First-principles data

ordered Cr4In0.5Ga0.5 in P4/m, 1 + 1 superlattice; AM05 (remark: not the ground state; doubtful); reflectance (589 nm): 64.91 %; real refractive index (589 nm): 4.981; imaginary part of the refractive index at 589 nm: 4.583; real refractive index (193 nm): 1.524; imaginary part of the refractive index at 193 nm: 2.312